When La6AmO12 in R-3 is calculated with DFT (r2SCAN), the shortest Am–O distance is 2.09 angstrom and the shortest La–O distance is 2.35 angstrom. We ran DFT (r2SCAN) on rhombohedral Ba2Pt3RuO12 in R-3m and found that its shortest Ru–O distance is 1.88 angstrom, its shortest Pt–O distance is 1.95 angstrom and its shortest Ba–O distance is 2.82 angstrom. We ran r2SCAN+rVV10 on C18H34N4O10U in P-1 and found that its shortest H–C distance is 1.09 angstrom, its shortest N–O distance is 1.21 angstrom, its shortest C–O distance is 1.26 angstrom, its shortest N–C distance is 1.33 angstrom and its shortest U–O distance is 1.78 angstrom. We ran r2SCAN+rVV10 on rhombohedral K2TlScCl6 in R3 and found that its shortest Sc–Cl distance is 2.49 angstrom, its shortest Tl–Cl distance is 3.04 angstrom and its shortest K–Cl distance is 3.06 angstrom.